[DFT-r2SCAN] Si(111), with one H on each top Si atom, recoil ejection of H from the surface, kick 50° from the outward normal at a random open azimuth to the H atom, which has 1 H-Si bond to the surface and is outermost, 1.15 nm² cell at 0 K: length of its H-Si bond to the surface (before the kick) = 1.50 Å, Bader charge of the kicked H (before the kick) = -0.61 e